Computed values

diamond cubic Si, (B_Si + Au_Si) complex, charge +1, spin 1/2, about C3v symmetry, nucleus: Si with 4 Si at 2.35 to 2.38 Å, 7.92 Å from the atom with the most spin, mean of 3 alike / r2SCAN on HSE06 geometries (remark: sensitive to the k-mesh) / net spin on the atom (in its Voronoi cell): 0.009 electrons